Simulation summary

PBEsol predicts that rutile-type zirconia has a ΔH_f of -3.45 eV per atom. When ZrO2 (α, monoclinic, P21/c) is measured, the formation enthalpy is -263.04 kcal/mol, or -3.8022 eV/atom (single crystal, 298.15 K).
Boltzmann equation in PET-MAD, on a structure that the potential relaxed and DFT didn't gives BeSc2S4 [Fd-3m] (temperature: 300, grain: 20) a proportion of lattice thermal conductivity due to interband phonon tunnelling at room temperature (Boltzmann transport, machine-learned interatomic potential) of 2.44 %, a four-phonon scattering fraction for heat-carrying phonons at room temperature (BTE, MLIP) of 4.8 %, a thermal-conductivity-weighted median phonon mean free path at room temperature from the BTE with a machine-learning interatomic potential of 55.4 nm, a BTE-calculated a-axis lattice thermal conductivity κ_L at room temperature using a machine learning potential (MLP) of 12.21 W/m-K, a b-axis lattice thermal conductivity at room temperature (machine-learned interatomic potential, phonon BTE) of 12.21 W/m-K and a lattice thermal conductivity κ_L in the c direction at room temperature from the phonon BTE with a machine learning interatomic potential of 12.21 W/m-K.
PBEsol predicts that La5CuBi3 [P63/mcm] has a net magnetic moment μ of 0.00 μ_B/atom.
r2SCAN+rVV10 predicts that CuSn2Bi3 [Imm2] has a K_0 of 45 GPa.